Calculated properties

With r²SCAN, we obtain for nitrogen substituting for oxygen near the interface of amorphous Al<sub>2</sub>O<sub>3</sub> on amorphous InGa<sub>3</sub>Zn<sub>2</sub>O<sub>8</sub> (site with 2 Al and 1 Ga neighbors in amorphous Al<sub>2</sub>O<sub>3</sub>, 1.2 Å away from interface 1) (remark: one site in one model; the glass itself may hold the carrier; not converged with the cell's size; the same calculation in HSE06 missed its lab check) a thermodynamic charge-state transition energy (+1/0) measured from the valence band top of amorphous InGa<sub>3</sub>Zn<sub>2</sub>O<sub>8</sub> of 0.88 eV.
With TASK, we obtain for nitrogen substituting for oxygen near the interface of amorphous HfO<sub>2</sub> on amorphous InGa<sub>3</sub>Zn<sub>2</sub>O<sub>8</sub> (site with 1 Ga, 1 Hf and 1 Zn neighbors in amorphous InGa<sub>3</sub>Zn<sub>2</sub>O<sub>8</sub>, 0.6 Å away from interface 1) (remark: one site in one model; a metastable level in HSE06; the glass itself may hold the carrier; includes a wider rearrangement of the stack; not converged with the cell's size; the same calculation in HSE06 missed its lab check) a thermodynamic charge-state transition energy (+1/0) measured from the valence band top of amorphous InGa<sub>3</sub>Zn<sub>2</sub>O<sub>8</sub> of 1.96 eV.